First-principles data

Calculations on V3MoO6 (R32) with DFT (r2SCAN) yield a modulus of rigidity (G) of 61 GPa and an E-modulus of 168 GPa.
With r2SCAN with independent particles and HSE06's gap, where absorption reaches 1 per μm, we obtain for LaGaOS2 (Pbcm) (remark: 0.40 eV above the gap) an optical absorption edge taken at α = 1 μm⁻¹ of 3.44 eV.
With r2SCAN+U, we obtain for Fe2P2O7 (P2_1/c) a maximum local moment m_max of 3.51 μB, a magnetization of 0.00 T and an energy of the lowest non-ferromagnetic order relative to the ferromagnetic state of -2 meV per magnetic atom.
Calculations on Pb2Sn2As3 (R-3m) with rev-vdW-DF2 yield a volume of 27.2 Å^3/atom.